| crystal | symmetry | case | theory | remark | result |
|---|---|---|---|---|---|
| AgAlO<sub>2</sub> | No. 194 | substitutional iron impurity at the aluminum site (FeAl), 1/8 substitution | PBEsol | - | net spin moment of the cell 5 μB; largest spin moment on one atom 3.872 μB |
| La<sub>4</sub>Ag<sub>3</sub>Zn | No. 123 | substitutional indium impurity at the zinc site (InZn), 1/4 substitution | r²SCAN+SOC | doubtful: it includes the strain energy of another functional's geometry | substitution energy -0.57 eV |